First-principles data

D022 Pd3V (space group I4/mmm) (+2% (001) biaxial strain) was studied in MACE-MPA-0 (machine-learned potential) (remark: without LO-TO splitting), where its top optical phonon equals 188 cm⁻¹.
Within HSE06+D3, SbNS2Cl6 (space group Immm) (under an applied pressure of 2 GPa) (remark: without LO-TO splitting) is found to have a top optical phonon of 1589 cm⁻¹.
Within r2SCAN+D3(BJ), Sn2GeS2Se4 (space group P3m1) (remark: without LO-TO splitting) is found to have a top optical phonon of 337 cm⁻¹.
RuPt (space group P4/mmm) (+4.5% shear strain between [100] and [001]) was studied in vdW-DF-cx (remark: without LO-TO splitting), where its top optical phonon equals 225 cm⁻¹.
IrAgRb2Cl6 (space group I4/m) was studied in PET-MAD-S 1.6 (machine-learned potential) (remark: without LO-TO splitting), where its top optical phonon equals 323 cm⁻¹.
PtTiSe4 (space group P-3m1) was studied in HSE06+D3(BJ) (remark: without LO-TO splitting), where its top optical phonon equals 325 cm⁻¹.
Within r²SCAN, Ni8Nb (space group I4/mmm) (remark: without LO-TO splitting) is found to have a top optical phonon of 280 cm⁻¹.
Within PET-OMat-S (machine-learned potential), Sn2AgNi2Pd (space group Cmmm) (+2.4% (100) biaxial strain) (remark: without LO-TO splitting) is found to have a top optical phonon of 217 cm⁻¹.
Within GFN1-xTB (tight binding), ordered In0.2Al0.8P (space group Imm2) (remark: without LO-TO splitting) is found to have a top optical phonon of 396 cm⁻¹.
Pb2SnO4 (space group P1) (+1.5% (001) biaxial strain) was studied in rVV10 (remark: without LO-TO splitting), where its top optical phonon equals 602 cm⁻¹.
Within Tersoff (force field), Si7C (space group Amm2) (remark: without LO-TO splitting) is found to have a top optical phonon of 791 cm⁻¹.
Within r2SCAN+D3(BJ), In4SeS3 (space group Cm) (+0.5% biaxial strain in the (100) plane) (remark: without LO-TO splitting) is found to have a top optical phonon of 307 cm⁻¹.